Simulation summary

Q: What does PBEsol give for MnTaN (space group P4/nmm)?
A: The V/N is 10.7 Å^3/atom.

Task: estimate the r²SCAN+rVV10 result for the zinc nickel telluride Zn3NiTe5 (space group Pm, monoclinic).
Answer: ΔEf -0.39 eV/atom

Q: What does r²SCAN+U give for diiron nickel tetraoxide (space group I212121, orthorhombic)?
A: The incompressibility is 192 GPa.
When NiFe2O4 (Fd-3m) is measured, the bulk modulus is 198.2 GPa.

Q: What does r2SCAN give for ScTi3Mn8 intermetallic (space group R3m, rhombohedral)?
A: The V/N is 14.7 Å^3/atom.

Q: What does r2SCAN give for the cobalt copper germanide Co2CuGe3 (space group P21/c, monoclinic)?
A: The maximum local magnetic moment is 0.52 Bohr magnetons, the volume magnetization μ0M is 0.11 T, the abs(P(EF)) is 32 % and the energy gain of the FM state over the most stable alternative spin configuration is 10 meV per magnetic atom.

Task: estimate the r2SCAN result for W3SiN5 (space group P-6m2, hexagonal).
Answer: V/N 10.0 Å^3/atom

Task: estimate the r²SCAN+U result for Cr2Si5O12 (space group P-1).
Answer: maximum local magnetic moment 2.93 Bohr magnetons, volume magnetization μ0M 0.00 T and energy gain of the FM state over the most stable alternative spin configuration -322.7 meV per magnetic atom

Q: What does r²SCAN+rVV10 give for VP (space group P-6m2)?
A: The theoretical VBM–CBM gap is 0.00 eV.